Calculated properties

r²SCAN+U gives dicalcium ferrite [Pnma, no. 62] an enthalpy of formation of -2.45 eV per atom. As measured, it has a formation enthalpy of -511.3 kcal/mol (298 K).

r2SCAN meta-GGA predicts that a neutral Si vacancy in Lu8Si4O19 [P1, no. 1] (Si-rich) has an energy of formation of 1.74 eV.

r2SCAN meta-GGA gives Ba2YPd3 [P-4m2, no. 115] a surface energy for the energetically favored orientation and termination of 0.22 J/m² and a work function ϕ of the energetically favoured termination of the easiest-to-form crystal face of 2.01 eV.

r2SCAN meta-GGA gives Hg2Ti3O8 [C2/c, no. 15] a magnetic moment of 0.00 Bohr magnetons per atom.